{"compound": "parallel bilayer of H-MoTe2 midway between AbA BcB and AbA CaC stacking", "system": "compressed along the stacking direction at 4 GPa, stacking written bottom first, anions in caps", "method": "r²SCAN+rVV10", "remark": "not checked against measurements", "ΔH relative to AbA BcB [meV per unit cell]": 52.56, "vertical distance between the nearest atomic planes of adjacent layers [angstrom]": 3.257}